Simulation summary

compound & symmetry & case & functional & remark & result \\
\hline
alpha-quartz SiO$_2$ & No. 154 & Se dopant on an O site (Se$_{O}$), charge +1, spin 1/2, about C1 symmetry, nucleus: Se with 2 Si at 2.28 to 2.30 Å, part of the defect and with the most spin & hybrid DFT (HSE06) & - & site spin magnetisation (Voronoi-cell integration) 0.820 electrons; integrated s spin density inside the atomic PAW sphere 0.011 electrons; l = 1 component of the spin population in the atom's PAW sphere 0.532 electrons; d contribution to the site's PAW-sphere spin magnetisation 0.001 electrons \\
isolated copper adatom on Ru(0001) at full hydrogen coverage of the fcc hollows & - & - & transition-state theory on r²SCAN+rVV10 & this method missed its lab check on barriers & k$_{hop}$ per path along the easiest direction (T = 25 °C) 1.1e+07 s⁻¹; k$_{hop}$ per path along the easiest direction (T = 100 °C) 1.3e+08 s⁻¹; k$_{hop}$ per path along the easiest direction (T = 250 °C) 2.3e+09 s⁻¹; k$_{hop}$ per path along the easiest direction (T = 400 °C) 1.1e+10 s⁻¹ \\
outward diffusion of H at the Al-terminated γ-TiAl(110) surface & - & indices of the four-atom cell, 1.5 H atoms/nm², from its most stable site up to 2.15 Å deep to that on the surface, no tunneling & BEEF-vdW + harmonic transition-state theory on rescaled rev-vdW-DF2 geometries and vibrations & not checked against measurements & log10 k (k in s⁻¹) at 200 °C 7.4; log10 k (k in s⁻¹) at 300 °C 8.4; log10 k (k in s⁻¹) at 400 °C 9.0 \\
NbCl$_5$* on Si-terminated NbSi$_2$(10$\bar{1}$2) & - & - & detailed balance with unit sticking on rev-vdW-DF2 & this method missed its lab check on binding energies & log10 of the desorption rate constant in s⁻¹ at 200 °C -8.2; log10 of the desorption rate constant in s⁻¹ at 300 °C -3.6; log10 of the desorption rate constant in s⁻¹ at 400 °C -0.4 \\
clean tungsten (110) versus OH-terminated amorphous SiO$_2$ (4.1 OH/nm²) & - & initial uptake of tetrakis(ethylmethylamido)hafnium after the inhibitor (dimethylamino)trimethylsilane (100 Pa; a full layer wherever it stays), P$_{prec}$ = 10 Pa & transition-state theory on rev-vdW-DF2//r²SCAN+rVV10 (no better than guessing on published processes) & this method missed its lab check on sticking probabilities; first steps on ideal surfaces, not a film's selectivity; one patch of a glass that a learned potential made; the slab has a lower form; this approach missed its lab check on selectivity; uptake on SiO2 may be too high; uptake on W(110) may be too high & log10 of the uptake rate ratio of W(110) to SiO$_2$ at 150 °C 10.5; log10 of the uptake rate ratio of W(110) to SiO$_2$ at 250 °C 8.6 \\
amorphous In-Ga-Zn oxide (In:Ga:Zn = 3:1:1) & - & Zn atom (bonded to 4 O at 1.95 to 2.13 Å), defect-free, quenched sample 1 & r²SCAN with semicore states & such values missed their lab check; a learned potential made the glass & C_Q(⁶⁷Zn) 27.4 MHz \\
acetic acid adsorbed on Mo(110), with half a layer of O in threefold hollows (2×1) & - & 0.89 intact molecules per nm² & r²SCAN+rVV10 & not checked against measurements & adsorbate binding energy E$_b$ (more negative = stronger binding) -1.48 eV \\
gaseous AuCl & - & name: gold monochloride & r²SCAN-D4//ωB97X-D3(BJ) & not checked against measurements; includes a large, rough spin-orbit shift & VIE 10.27 eV; adiabatic IP 10.28 eV \\
ordered Hf$_{0.5}$Zr$_{0.5}$O$_2$ & No. 7 & Cu dopant on a Hf site (Cu$_{Hf}$), total magnetic moment 1 μB for q = -2 and 0 μB for q = -3 & HISS & such values missed their lab check & Franck–Condon relaxation energy in charge state -2 after a vertical transition from charge state -3 1.21 eV; Huang–Rhys factor for lattice relaxation after the charge-state change -3 → -2, evaluated in charge state -2 29; effective harmonic phonon energy of the q = -2 potential energy curve in the -2/-3 configuration coordinate diagram 37 meV; Franck–Condon relaxation energy in charge state -3 after a vertical transition from charge state -2 1.17 eV; Huang–Rhys factor for lattice relaxation after the charge-state change -2 → -3, evaluated in charge state -3 31; effective harmonic phonon energy of the q = -3 potential energy curve in the -2/-3 configuration coordinate diagram 32 meV \\
the gas-phase reaction GaF3(NMe3) → GaF3 + NMe3 & - & - & a collision-limit estimate on ωB97M-V//PBE0-D3(BJ) & not checked against measurements & log10 of the upper limit to the high-pressure-limit rate constant (s⁻¹) at 200 °C -1.6; log10 of the upper limit to the high-pressure-limit rate constant (s⁻¹) at 300 °C 1.9; log10 of the upper limit to the high-pressure-limit rate constant (s⁻¹) at 400 °C 4.3 \\
c-BP & - & O dopant on a P site (O$_{P}$), charge state -1, off-center O, free-carrier scattering neglected, defect concentration 1×10²⁰ cm⁻³ & PBEsol (partly with r²SCAN force constants) + T-matrix and Boltzmann transport & the same calculation in r2SCAN missed its lab check on dopants that give free carriers; from a small supercell, whose images affect the defect strongly & average phonon-defect scattering rate at 1.5 THz 0.28 ns⁻¹; average phonon-defect scattering rate at 2 THz 0.98 ns⁻¹; average phonon-defect scattering rate at 3 THz 7.1 ns⁻¹; average phonon-defect scattering rate at 4 THz 48 ns⁻¹; average phonon-defect scattering rate at 6 THz 150 ns⁻¹; average phonon-defect scattering rate at 8 THz 110 ns⁻¹ \\
Ru$_7$Sc$_4$Ge$_6$ & No. 229 & crystal structure from r2SCAN & PBEsol + Boltzmann transport with a constant mean free path & the same calculation in r2SCAN missed its lab check; the mean Hall coefficient's sign depends on the scattering that is assumed & ordinary R$_H$ (295 K, B → 0) 0.493 ×10⁻¹⁰ m³/C \\
amorphous In-Ga-Zn oxide (In:Ga:Zn = 1:3:2) & - & Zn atom (bonded to 4 O; 3.05 Å from the defect) at interstitial H (charge -1; as H on metal; nearest metals Zn at 1.8 Å, In at 1.8 Å, Ga at 2.6 Å, Zn at 2.9 Å and Zn at 3.0 Å) & LAK on r²SCAN geometries & such values missed their lab check; a learned potential made the glass; usually not the lowest form at this charge & C_Q(⁶⁷Zn) 31.7 MHz \\
gas-phase reaction P(OEt)3 → P(OH)(OEt)2 + C2H4 & - & - & transition-state theory on PBE0-D3(BJ) & not checked against measurements & log10 of the HPL rate constant k∞ in s⁻¹ at 200 °C -13.8; log10 of the HPL rate constant k∞ in s⁻¹ at 300 °C -9.1; log10 of the HPL rate constant k∞ in s⁻¹ at 400 °C -5.7 \\
GaN(0001) with three NH$_2$ and one NH$_3$ per four surface Ga atoms (one adsorbate on each) & - & band of the scissor of NH2 bonded to Ga (mixed with the antisymmetric deformation of NH3 bonded to Ga; the highest in wavenumber of 4 such; one mode per cell), cell covering 1.0 square nanometres & DFT (PBEsol) & not checked against measurements; the slab has an unscreened polarization field & IR intensity per cell with the field normal to the surface 16 km/mol \\
ScAl$_3$ & No. 221 & freestanding 4.01 nm (111) film, 17 ML, T = 300 K, I ∥ [10$\bar{1}$] & DFT (r2SCAN) & not checked against measurements & G$_{ball}$/W (ΔE$_F$ = -0.2 eV) 21.4 G₀/nm; G$_{ball}$/W (ΔE$_F$ = -0.1 eV) 21.1 G₀/nm; G$_{ball}$/W (ΔE$_F$ = +0.1 eV) 19.7 G₀/nm; G$_{ball}$/W (ΔE$_F$ = +0.2 eV) 19.0 G₀/nm \\
Cu substituting for Al at the coincidence interface of Al-terminated θ-CuAl2(001) with Ti(0001) & - & antisite coverage of one per 1.08 nm², surface unit cells matched 3:15, relative rotation 15°, 0.1% and -3.6% strain on Ti & DFT (r2SCAN) & this method missed its lab check; an idealized interface, with no sites tried inside the Ti; the partner has distorted; may not be fully relaxed; the host has moments that may be an artifact; the interface was relaxed in a higher electronic state; the conductor would break within itself first & Rice–Wang strengthening energy per antisite atom on the CuAl$_2$ fracture surface (positive if strengthening, negative if embrittling) 0.19 eV; ΔW$_{sep}$, antisite on the CuAl$_2$ fracture surface, per unit area 0.03 J/m^2 \\
gaseous Ru(MeCp)H⁻ & - & doublet, anion of: hydrido(methylcyclopentadienyl)ruthenium & B2GP-PLYP-D3(BJ)//ωB97X-D3(BJ) & a ground state's spin is unsure & quartet–doublet electronic energy gap (E$_Q$ − E$_D$) 0.27 eV \\
gaseous AsHMe & - & name: hydrido(methyl)arsenic & CCSD(T)//ωB97X-D3(BJ) & - & adiabatic IP 8.50 eV \\
non-crystalline In–Ga–Zn oxide with [In]:[Ga]:[Zn] = 2:1:1 & - & O atom (bonded to 2 In and 2 Zn at 1.99 to 2.21 Å), pristine structure from quench run 6 & DFT (r2SCAN) & such values missed their lab check; a learned potential made the glass & NQCC C_Q for ¹⁷O 4.54 MHz; electric-field-gradient (EFG) asymmetry η 0.31 \\
zinc blende Ge$_{0.5}$Si$_{0.5}$ & No. 216 & K interstitial (K$_{i}$) & DD-RSH-CAM & a lower state may be missing; this method missed its lab check & highest stable charge state 1 e; minimum stable charge state 0.00 e \\
isolated Cl⁰–Ti⁰ atom pair & - & lowest-energy state found, with respect to the isolated atoms & scalar-relativistic ωB97M-V & not checked against measurements & two-body interaction energy at 1.8 Å separation -2.117 eV; two-body interaction energy at 2 Å separation -3.719 eV \\
the gas-phase dissociation MoCl2(NH2) → MoCl(NH2) + Cl & - & - & PBE0-D3(BJ)//ωB97X-D3(BJ) & not checked against measurements & BDE(0 K) 4.19 eV \\
CFO_ads on iridium (211) & - & - & rev-vdW-DF2 & - & minimum bond length from adsorbed-species oxygen to surface iridium 2.13 Å; minimum bond length from adsorbed-species carbon to surface iridium 1.96 Å; O–C bond length in the adsorbate 1.26 Å; C–F bond length in the adsorbate 1.34 Å \\